Simulation summary

| formula | case | functional | remark | ⁶⁷Zn quadrupole coupling C_Q (eQV_zz/h) [MHz] |
|---|---|---|---|---|
| amorphous InGaZnO4 (cooled at 270 K/ps) | Zn atom (bonded to 4 O at 1.93 to 2.12 Å), defect-free, quenched sample 7 | HSE06 on r²SCAN geometries | such values missed their lab check; a learned potential made the glass | 27.0 |